Simulation summary

pristine W(110), reaction C4H10N* → C4H9* + HN* at a full inhibitor layer of butylamine (bound by BuNH2 → C4H10N* + ½ H2; 6.1 per nm²), 1.48 nm² cell by RPBE//r2SCAN+rVV10 (remark: r2SCAN+rVV10 missed its lab check on layers' densities and losses; the products may lie far above their lowest places) → reaction energy to the adsorbed products -0.02 eV
Si(100)-(2×1), with one H on each dimer atom, etch step (*Si)2(*SiH)SiF + F2(g) → (*Si)2SiF2 + *SiHF (F2 breaking the Si-Si dimer bond), 1.18 nm² cell by r2SCAN+rVV10 (remark: not checked against measurements) → ΔE_rxn (separated reactants → product) -8.21 eV, reaction energy from the separated reactants to the product, at the best site found -8.27 eV
step in which adsorbed C2H4 and adsorbed O react to give adsorbed CH2CH and adsorbed OH on Mo(321) by r2SCAN+rVV10//rev-vdW-DF2 (remark: not checked against measurements) → reaction energy for separately adsorbed reactants and products 0.29 eV
AlCl2* dissociation to AlCl* + Cl* at the (111) surface of rhodium by RPBE//rev-vdW-DF2 (remark: this method puts whole depositions too far uphill) → reaction energy for separately adsorbed reactants and products -0.07 eV
the reaction C2H4* → 2 CH2* on Al-terminated Al3Ti(110) by RPBE//rev-vdW-DF2 (remark: not checked against measurements) → reaction energy for separately adsorbed reactants and products -0.10 eV
Ge-terminated Si(001)-(2×1), clean apart from the reaction site, with Ge as the top atomic layer, reaction SiCl2* → SiCl* + Cl* (decomposition of an adsorbed fragment; the group's Cl moves to a surface Ge atom that is bonded to its site) bridging neighbouring atoms of two dimers in one row (Ge and Ge), 2.36 nm² cell by rev-vdW-DF2//r2SCAN+rVV10 (remark: not checked against measurements; the reference surface relaxed to a lower form) → reaction energy 0.04 eV
CH3CHCHCH2* dissociation to CH2CHCHCH2* + H* at the (111) surface of iridium by RPBE//rev-vdW-DF2 (remark: not checked against measurements) → reaction energy for separately adsorbed reactants and products 0.00 eV
reaction H2* → 2 H* on Al-terminated RuAl(100) precovered with 7.4 Al per nm², 1.07 nm² cell by optB88-vdW//rev-vdW-DF2 (remark: not checked against measurements; a stray imaginary mode, so a lower structure may lie near) → reaction energy for separately adsorbed reactants and products 0.08 eV
pristine TiN(100), reaction Ru(PhEt)(Et-chd) → Ru(PhEt)* + Et-chd* (Ru(PhEt)(Et-chd) = (1-ethyl-1,4-cyclohexadiene)(ethylbenzene)ruthenium) at a full inhibitor layer of bis(dimethylamino)dimethylsilane (bound by SiMe2(NMe2)2 → SiC4H12N* + C2H6N*; 1.1 per nm²), 1.78 nm² cell by optB88-vdW//r2SCAN+rVV10 (remark: not checked against measurements; a spectator ligand has slipped on or left its metal) → reaction energy with the products still adsorbed, referenced to the separated reactants -0.82 eV
OH/NH-covered β-Si3N4(0001), with 6.0 OH nm⁻² and 6.0 NH nm⁻², reaction O-H* + Ru(acac)3 → O-Ru(acac)2* + Hacac (Ru(acac)3 = tris(acetylacetonato)ruthenium), 1.50 nm² cell by HSE06-D3(BJ)//r2SCAN+rVV10 (remark: not checked against measurements; the slab has a lower form) → reaction energy with the products still adsorbed, referenced to the separated reactants -0.88 eV, reaction energy from the separated reactants to the separated products 0.36 eV, by-product desorption energy 1.24 eV
cleavage of iodine from surface-bound SiCl2I, with SiCl2 and I both staying adsorbed, on NbSi2(10-12) terminated by silicon by r2SCAN+rVV10//rev-vdW-DF2 (remark: not checked against measurements) → reaction energy for separately adsorbed reactants and products -0.54 eV
dissociation of BHN(C(CH3)(NCH3))(CH3)* into BN(C(CH3)(NCH3))(CH3)* and H* on Ru(0001) by optB88-vdW//rev-vdW-DF2 (remark: not checked against measurements) → reaction energy for separately adsorbed reactants and products -0.07 eV
cleavage of fluorine from surface-bound SiF3, with SiF2 and F both staying adsorbed, on C54-TiSi2(111) terminated by silicon by rev-vdW-DF2 (remark: not checked against measurements) → reaction energy for separately adsorbed reactants and products 0.47 eV
the reaction Hf(N(CH3)2)(NH)* → Hf(NH)* + N(CH3)2* on Hf/N-terminated HfN(100) by rev-vdW-DF2 (remark: this method puts whole depositions too far uphill; the program warned about an electronic state) → reaction energy for separately adsorbed reactants and products 1.08 eV
amorphous phase of Si2N2O, reaction Si-O + HBr → Si-Br + H-O of one molecule with one Si-O bond, at one 1.6 Å bond picked as typical, with the attacked Si bonded to 3 O and 1 N, and the leaving O to 2 Si at an angle of 145° to the bond by PBE0-D3(BJ) on r2SCAN+rVV10 geometries (remark: the same calculation in r2SCAN+rVV10 missed its lab check on reaction energies; a learned potential made the glass; other bonds change too; the attacked bond doesn't fully break) → energy of the product minus that of the free molecule plus the empty glass 1.95 eV
amorphous InGaZnO4 with 6.9 OH per nm², reaction [C4H9S]* + Ru(tmm)(CO)3 → [C4H9S]Ru(tmm)(CO)2* + CO (Ru(tmm)(CO)3 = tricarbonyl(trimethylenemethane)ruthenium) at a full inhibitor layer of butanethiol (bound by BuSH + OH* → C4H9S* + H2O; 5.2 per nm²), less one molecule per cell,, 1.16 nm² cell by rev-vdW-DF2//r2SCAN+rVV10 (remark: not checked against measurements; one patch of a glass that a learned potential made; the slab has a lower form) → reaction energy with the products still adsorbed, referenced to the separated reactants 1.63 eV
splitting of chemisorbed SiCl2I into adsorbed SiClI and a chlorine adatom on Si-terminated MoSi2(112) with the tetragonal structure by r2SCAN+rVV10//rev-vdW-DF2 (remark: not checked against measurements) → reaction energy for separately adsorbed reactants and products -0.42 eV
surface reaction SiH4(ads) + Cl(ads) → SiH3(ads) + HCl(ads) on Si-terminated IrSi(011) (lattice parameters b < a < c) by RPBE//rev-vdW-DF2 (remark: not checked against measurements) → reaction energy for separately adsorbed reactants and products 0.04 eV
CH3N(C)CH2CNCH3* dissociation to CH3N(C)CH2CNCH2* + H* at the (111) surface of nickel by r2SCAN+rVV10//rev-vdW-DF2 (remark: not checked against measurements) → reaction energy for separately adsorbed reactants and products 0.52 eV
Ti(0001) with 0.8 F/nm² on the terrace, etch step *TiF + *F → TiF2(g) (the Ti is an adatom, and takes F from the terrace), 1.19 nm² cell by r2SCAN+rVV10 (remark: not checked against measurements; r2SCAN+rVV10's magnetism here may be an artefact) → reaction energy with the adsorbed products as the final state 0.53 eV, reaction energy to the most stable adsorbed product state found 0.21 eV
hydrogen-transfer step HCOOH* + Me-amd* → HCOO* + HMe-amd* over Cu(111), HMe-amd: N,N'-dimethylacetamidine, Me-amd: N,N'-dimethylacetamidinate by r2SCAN+rVV10//rev-vdW-DF2 (remark: not checked against measurements) → reaction energy for separately adsorbed reactants and products -0.42 eV
the reaction CH3CH(CH3)NCHCNCH(CH3)CH3* → CH3CH(CH3)NCCHNC(CH3)CH3* + H* on Co/Si-terminated CoSi(100) by RPBE//rev-vdW-DF2 (remark: not checked against measurements) → reaction energy for separately adsorbed reactants and products 0.67 eV
pristine NiAl(110), reaction HfCl4 → HfCl3* + Cl* at a full inhibitor layer of aniline (bound by aniline → C6H6N* + ½ H2; 4.3 per nm²), less one molecule per cell,, 0.92 nm² cell by r2SCAN+rVV10 (remark: not checked against measurements) → reaction energy with the products still adsorbed, referenced to the separated reactants -0.65 eV
a-SiO2 with a surface OH coverage of 4.1 per nm², reaction [C2H3O2]* + WCl5 → Cl* + [C2H3O2]WCl4 at a full inhibitor layer of acetic acid (bound by AcOH + OH* → C2H3O2* + H2O; 3.4 per nm²), less one molecule per cell,, 1.45 nm² cell by HSE06-D3(BJ)//r2SCAN+rVV10 (remark: not checked against measurements; one patch of a glass that a learned potential made; the slab has a lower form) → reaction energy with the products still adsorbed, referenced to the separated reactants -0.95 eV, reaction energy from the separated reactants to the separated products -0.11 eV
Si28B6P4O75 glass (a borophosphosilicate with Si, B and P in the atomic proportions 14:3:2), reaction Si-O + H2 → Si-H + H-O of one molecule with one Si-O bond, at one 1.62 Å bond picked as typical, with the attacked Si bonded to 4 O, and the leaving O to 2 Si at an angle of 143° to the bond by r2SCAN on r2SCAN+rVV10 geometries (remark: the same calculation in r2SCAN+rVV10 missed its lab check on reaction energies; the glass is a bond-switching model) → energy of the product minus that of the free molecule plus the empty glass 1.44 eV
reaction H2O* + O* → 2 OH* on Ni/Si-terminated NiSi(010) (axes b < a < c) by rev-vdW-DF2 (remark: not checked against measurements) → reaction energy for separately adsorbed reactants and products -0.56 eV
2×2-reconstructed InN(0001) surface with N adatoms and H coverage, reaction H* + H* → H2(g) (recombinative desorption) at an adatom and the nearest rest atom (N-H and In-H), 1.30 nm² cell by rev-vdW-DF2//r2SCAN+rVV10 (remark: not checked against measurements; a structure isn't fully relaxed) → ΔE to the non-interacting products (reaction energy) 2.34 eV, product desorption energy 0.10 eV
hydroxylated monoclinic ZrO2(-111), with 4.5 bridging OH per nm², carrying the product of O-H* + MoO2Cl2 → O-MoO2Cl* + HCl, reaction MoO2Cl* + H2 → (MoO2Cl·H2)* (with its H-H bond parted), 1.33 nm² cell by ωB97M-V//r2SCAN+rVV10 (remark: not checked against measurements; a structure isn't fully relaxed; the precursor's own reaction is doubtful) → reaction energy with the products still adsorbed, referenced to the separated reactants -0.91 eV
loss of one H atom from adsorbed CH2OH to the Co/Si-terminated CoSi2(110) surface, leaving CHOH* and H* by r2SCAN+rVV10//rev-vdW-DF2 (remark: not checked against measurements) → reaction energy for separately adsorbed reactants and products 0.21 eV
Al(C2H5)3I* + TiI3* -> Al(C2H5)2I* + Ti(C2H5)I3* on γ-TiAl(110) with Al termination by r2SCAN+rVV10//rev-vdW-DF2 (remark: this method puts whole depositions too far uphill; the slab's lower magnetic state isn't used) → reaction energy for separately adsorbed reactants and products -0.68 eV
reaction Al(N(CH3)2)(iPr-amd)* → Al(iPr-amd)* + N(CH3)2* on Al-terminated θ-CuAl2(001), iPr-amd: N,N'-diisopropylacetamidinate by optB88-vdW//rev-vdW-DF2 (remark: this method puts whole depositions too far uphill) → reaction energy for separately adsorbed reactants and products 0.54 eV
hydroxylated alpha-Al2O3 (0001) surface with 15.3 bridging OH groups per square nanometre, reaction O-H* + O-SiMe2(NMe2)* → (O)2SiMe2* + HNMe2 (later ligand exchange; following O-H* + SiMe2(NMe2)2 → O-SiMe2(NMe2)* + HNMe2; the grafted Si is bonded to one O of the surface), 1.37 nm² cell by r2SCAN+rVV10 (remark: not checked against measurements) → ΔE to the non-interacting products (reaction energy) 0.53 eV, ΔE(ads. products), pre-desorption reaction energy 0.08 eV, product desorption energy 0.45 eV